{"formula": "ZrIrIn₅", "sg": "P4/mmm", "case": "point defect Y(Zr), 1-in-4 replacement", "xc": "HSE06", "substitution energy [eV]": -1.2}
{"formula": "ordered In₀.₅Ga₀.₅As", "sg": "I4̄2m", "case": "point defect Ge(In) (site 1 of 2), 1-in-8 replacement", "xc": "HSE06", "remark": "doubtful: it includes the strain energy of another functional's geometry", "substitution energy [eV]": 1.4}
{"formula": "ordered Cd₀.₇₅Hg₀.₂₅S", "sg": "P4̄3m", "case": "point defect Ga(Hg), 1-in-4 replacement", "xc": "LDA", "remark": "doubtful: it includes the strain energy of another functional's geometry", "substitution energy [eV]": -0.4}
{"formula": "tetragonal perovskite PbTiO₃", "case": "point defect H(O) (1-fold site), 1-in-18 replacement", "xc": "r²SCAN+rVV10", "substitution energy [eV]": 4.7}
{"formula": "Hf₄ZnInN₂", "sg": "P6̄m2", "case": "point defect Ni(Zn), 1-in-4 replacement", "xc": "N12", "remark": "doubtful: it includes the strain energy of another functional's geometry", "substitution energy [eV]": 0.4}
{"formula": "CaIrO3-type NaCoF₃", "case": "point defect Cl(F) (site 1 of 2), 1-in-18 replacement", "xc": "PBEsol", "remark": "doubtful", "substitution energy [eV]": 2.4}
{"formula": "Ti₃Cu₄Al", "sg": "Pmm2", "case": "point defect Pd(Cu) (site 3 of 3), 1-in-16 replacement", "xc": "r2SCAN", "substitution energy [eV]": -0.9}
{"formula": "PbSn₂HgTe₄", "sg": "Pmmm", "case": "point defect Au(Sn), 1-in-8 replacement", "xc": "PBEsol", "substitution energy [eV]": 0.9}
{"formula": "C40 CrSi₂", "sg": "P6₂22", "case": "point defect Ru(Si), 1-in-18 replacement", "xc": "r²SCAN+rVV10", "substitution energy [eV]": 2.3}
{"formula": "Sr2TlSbO6", "sg": "R-3", "case": "Al substituting for Tl, 1 in 4", "xc": "GAM", "substitution energy [eV]": -3.9}
{"formula": "MgRh2In", "sg": "Fm-3m", "case": "Pt substituting for Rh, 1 in 16", "xc": "PET-OMAD-S (machine-learned potential)", "substitution energy [eV]": -0.4}
{"formula": "Au₃Cu₂Ge", "sg": "P4/mmm", "case": "point defect As(Ge), 1-in-4 replacement", "xc": "HSE06", "remark": "doubtful: it relaxed to a cell whose proportions differ from the given one's by over 8%", "substitution energy [eV]": 0.1}
{"formula": "Hf₄ZnGaN₂", "sg": "P6̄m2", "case": "point defect Co(Zn), 1-in-4 replacement", "xc": "PBEsol", "remark": "doubtful", "substitution energy [eV]": 0.9}
{"formula": "GeSe₂", "sg": "I4̄2d", "case": "point defect I(Se), 1-in-32 replacement", "xc": "LDA", "remark": "doubtful: it includes the strain energy of another functional's geometry", "substitution energy [eV]": 0.8}
{"formula": "MgZnSn2As4", "sg": "I-4", "case": "Ga substituting for Mg, 1 in 5", "xc": "PBEsol", "substitution energy [eV]": 0.8}
{"formula": "LiCu₂SbSe₄", "sg": "I4̄2m", "case": "point defect Mg(Sb), 1-in-4 replacement", "xc": "r²SCAN+SOC", "remark": "doubtful: it includes the strain energy of another functional's geometry", "substitution energy [eV]": -1.0}
{"formula": "Ta₃Zn₂N", "sg": "P4₁32", "case": "point defect Nb(Ta), 1-in-12 replacement", "xc": "PBEsol", "substitution energy [eV]": -0.1}
{"formula": "SrGe₂O₅", "sg": "C2/c", "case": "point defect Ga(Ge) (6-fold site), 1-in-8 replacement", "xc": "LDA", "remark": "doubtful: it includes the strain energy of another functional's geometry", "substitution energy [eV]": 1.1}
{"formula": "TaSi₂", "sg": "P3₁12", "case": "vanadium at the Si position, 1-in-18 replacement", "xc": "LDA", "remark": "doubtful: it includes the strain energy of another functional's geometry", "substitution energy [eV]": 1.6}
{"formula": "CsMg₄Bi₃", "sg": "P4/mmm", "case": "point defect In(Mg), 1-in-16 replacement", "xc": "PET-MAD-S 1.6 (machine-learned potential)", "substitution energy [eV]": 0.9}
{"formula": "Zr₆RuTe₂", "sg": "P31m", "case": "point defect Br(Te), 1-in-6 replacement", "xc": "MS-PBEl", "remark": "doubtful: it includes the strain energy of another functional's geometry", "substitution energy [eV]": 2.0}
{"formula": "Sc₆AlSn", "sg": "P4/mmm", "case": "point defect Pb(Sn), 1-in-4 replacement", "xc": "r²SCAN+SOC", "remark": "doubtful: it includes the strain energy of another functional's geometry", "substitution energy [eV]": 0.5}
{"formula": "Hf2Sn", "sg": "I4/mcm", "case": "As substituting for Sn, 1 in 8", "xc": "OFR2", "substitution energy [eV]": -1.4}
{"formula": "Ca₂Mg₃La", "sg": "P4/mmm", "case": "point defect Sr(La), 1-in-4 replacement", "xc": "vdW-DF-cx", "substitution energy [eV]": 0.0}
{"formula": "Ti₂NbVO₈", "sg": "Immm", "case": "point defect Zr(Ti), 1-in-8 replacement", "xc": "PBEsol", "substitution energy [eV]": -0.6}
{"formula": "SnBiSe", "sg": "P3m1", "case": "point defect In(Bi) (next to 3 Bi and 3 Se), 1-in-8 replacement", "xc": "rVV10", "substitution energy [eV]": 0.4}
{"formula": "Hf₂ZrS₂Se₄", "sg": "P3m1", "case": "point defect Mo(Zr), 1-in-4 replacement", "xc": "r²SCAN+rVV10", "remark": "doubtful", "substitution energy [eV]": 4.2}
{"formula": "AgCd₂GaS₂Se₂", "sg": "Cm", "case": "point defect Bi(Se) (next to 3 Cd and 1 Ga), 1-in-8 replacement", "xc": "PBEsol", "substitution energy [eV]": 2.2}
{"formula": "SrPdSi", "sg": "P2₁3", "case": "point defect Ag(Pd), 1-in-16 replacement", "xc": "HSE06", "substitution energy [eV]": 1.7}
{"formula": "Hf₃Zr₂TiN₆", "sg": "P3̄m1", "case": "point defect B(N) (site 3 of 3), 1-in-24 replacement", "xc": "MACE-MPA-0 (machine-learned potential)", "substitution energy [eV]": 1.9}
{"formula": "ordered LaNiGe₀.₅Si₀.₅", "sg": "P6̄m2", "case": "point defect Pt(Ni) (next to 3 Ge), 1-in-8 replacement", "xc": "BLYP", "remark": "doubtful: it includes the strain energy of another functional's geometry", "substitution energy [eV]": -1.1}
{"formula": "BeLa₃AlS₇", "sg": "P6₃", "case": "point defect Ge(Al), 1-in-4 replacement", "xc": "HSE06", "substitution energy [eV]": 3.1}